Computed values

bulk diffusion of Au in fcc Cu; RPBE (remark: the same calculation in r2SCAN missed its lab check); excess energy of Au on a substitutional site over the most favorable Au configuration there: 0.00 eV; ΔE(Au_Cu–V_Cu) vs. the lowest-energy Au configuration there: 0.87 eV